Calculated properties

t-phase (P42/nmc) ZrO2 with Al and Sc dopants on 3.12% and 3.12% of the cation sites and compensating vacancies on 1.56% of the O sublattice, fully relaxed, single Zr30AlScO63 SQS / r2SCAN+rVV10 / ⟨Z*⟩ of Al 3.21 e / ⟨Z*⟩ of Zr 5.41 e / ⟨Z*⟩ of Sc 3.92 e / ⟨Z*⟩ of O -2.69 e
amorphous SiO2 with 4.1 OH per nm², reaction O-H* + Hf(MeCp)2Me(OMe) → O-Hf(MeCp)2(OMe)* + CH4 (Hf(MeCp)2Me(OMe) = methoxo(methyl)bis(methylcyclopentadienyl)hafnium) at a full inhibitor layer of butylphosphonic acid (bound by BuPO3H2 + OH* → PC4H10O3* + H2O; 3.4 per nm²), less one molecule per cell,, 1.45 nm² cell / rev-vdW-DF2//r2SCAN+rVV10 (remark: not checked against measurements; a spectator ligand has slipped on or left its metal; one patch of a glass that a learned potential made; the slab has a lower form) / E_TS − E(separated reactants) 0.61 eV / reaction barrier from the adsorbed state 1.44 eV / transition-state energy difference between the inhibited and uninhibited surfaces (inhibited − uninhibited, each at its best site) 1.32 eV / ΔE, separated reactants → adsorbed products -0.71 eV / net reaction energy with reactants and products at infinite separation -0.93 eV
a-Ta2O5 (4.7 OH/nm²), bis(ethylcyclopentadienyl)ruthenium adsorbed on a full inhibitor layer of acetic acid (bound by AcOH + OH* → C2H3O2* + H2O; 3.9 per nm²), lateral cell area 1.27 nm², under 10 Pa of gas / transition-state theory on ωB97M-V//r2SCAN+rVV10 (remark: not checked against measurements; one patch of a glass that a learned potential made; the slab has a lower form; with estimated vibrations) / log10 θ_eq of the intact molecule at 250 °C, neglecting reactions -6.1
heavily Te-doped Si3Ge (P-4m2) with 6.25% substitution on the Ge sublattice (7.5×10²⁰ cm⁻³), ordered alloy supercell, periodic charge-neutral doping, pristine r2SCAN lattice constants, SOC not included / LAK on r2SCAN geometries (remark: not checked against measurements) / no. of mobile electrons per dopant atom 2
Si adsorbed on Al-terminated RuAl(100), silicon in the energetically favored site, area density 1.4 nm⁻² / rev-vdW-DF2 / Si height above the topmost atoms of the clean surface 1.61 angstrom / shortest Si–Al distance 2.56 angstrom / shortest Si–Ru distance 2.99 angstrom / Si Bader charge -1.49 e
diamond cubic Si (Fd-3m), interstitial Ti, net spin 3 μB at charge +1 and 2 μB at charge 0 / HISS (remark: this level is far from its measurements) / generalised configuration coordinate offset ΔQ between the +1 and 0 charge states 0.51 amu^½ Å / largest atomic displacement between the +1 and 0 charge states 0.03 angstrom
isolated slab with 6 metal-atom layers built from bulk ferroelectric Pca21 HfO2 in the (010) orientation, polar axis ∥ c, double-sided HF adsorption at 1 per 26 Å² per face / r2SCAN+rVV10 (remark: not checked against measurements; sensitive to the arrangement of H; the k-mesh can miss a band edge) / ionisation potential averaged over the two faces 8.15 eV / electron affinity χ (two-surface average) 3.31 eV / calculated VBM–CBM gap (counting any surface states) 4.83 eV
cyclo[CH2CH2CH2CH2CHCH] adsorbed on N/Ti-terminated TiN(100) / rev-vdW-DF2 (remark: this method missed its lab check) / binding energy to the surface (negative if bound) -0.67 eV / formation energy w.r.t. CH4(g) + H2(g) 4.56 eV
pair of neutral Sc and Re atoms in vacuum, lowest state found, E(AB) − E(A) − E(B) / scalar-relativistic ωB97M-V (remark: not checked against measurements; lacks spin-orbit coupling, which matters here) / interatomic potential energy U(r) at r = 1 Å 131.8 eV / interatomic potential energy U(r) at r = 1.1 Å 80.05 eV / interatomic potential energy U(r) at r = 1.2 Å 48.34 eV / interatomic potential energy U(r) at r = 1.3 Å 28.52 eV / interatomic potential energy U(r) at r = 1.4 Å 16.26 eV / interatomic potential energy U(r) at r = 1.5 Å 8.954 eV
Y5Si3 (No. 193), at the r2SCAN equilibrium geometry / r2SCAN with spin–orbit coupling / Fermi velocity averaged over the Fermi surface 2.46 ×10⁵ m/s
adsorbed CH3CCH2N(CH3)CH3 on Al/Ni-terminated NiAl(110) / rev-vdW-DF2 / net charge of the adsorbed species by Bader analysis -1.03 e / adsorbate-induced work function change, one adsorbate per 0.94 nm² -1.10 eV / highest harmonic wavenumber of the adsorbate 3028 cm⁻¹
OH-terminated α-Al2O3(0001) with a bridging-OH coverage of 15.3 per nm², reaction O-H* + O-Zr(C5H5)(NMe2)2* → (O)2Zr(C5H5)(NMe2)* + HNMe2 (later ligand exchange; following O-H* + ZrCp(NMe2)3 → O-Zr(C5H5)(NMe2)2* + HNMe2; the grafted Zr is bonded to one O and two OH of the surface), cell cross-section 1.37 nm² parallel to the surface / rev-vdW-DF2//r2SCAN+rVV10 (remark: not checked against measurements) / reaction energy to the separated products 0.15 eV / energy change of reaction to the separated products at the most favorable site identified -0.12 eV / E_rxn, adsorbed final state, no desorption -0.38 eV / energy needed to release the adsorbed product into the gas phase 0.53 eV
electron-attachment-induced fragmentation of vapor-phase MoF(NH2) into Mo(NH2)⁻ and neutral F / r2SCAN-D4//ωB97X-D3(BJ) (remark: not checked against measurements) / thermochemical threshold E_th(0 K) 5.20 eV
adsorbate-free (111) surface of CoSi2 with Si/Co/Si as its top three atomic layers, surface Co atom (bonded to 7 Si, and to C of the adsorbate; 0.4 Å below the adsorbate-free surface's top heavy atom) beside reacted EtCOOH (split into C3H5O (on Co and Si) and OH (on Si)), areal coverage of 0.91 per square nanometer / r2SCAN+rVV10 (remark: other products may be lower) / length of the shortest cobalt–silicon bond 2.26 angstrom / distance from Co to its farthest bonded Si neighbor 2.45 angstrom / surface–adsorbate Co–C bond length 1.87 angstrom
InGaZnO4 (P2/m), F on O's site, Ga and Zn ordered in rows, charge +1, Cs symmetry / r²SCAN / bond length r(F–Zn) in the defect centre 2.143 angstrom / total spin magnetic moment 0 μB
vanadium trialuminide (Al3V) (No. 139), V randomly substituted for Al, D022 structure, 6.2 per 100 lattice sites, or 8% of the Al sites, begun with parallel moments, atoms at rest, averaged over directions, two spin channels in parallel / PBEsol + Kubo-Greenwood (remark: not checked against measurements; spin mixing could raise it; unreliable and perhaps mostly an artifact, as the method gives even the perfect crystal a sizable resistivity; the host has few or slow carriers, so it may be off severalfold) / residual resistivity ρ_0 348 μΩ cm / residual electrical resistivity normalized by defect concentration 56 μΩ cm per % of sites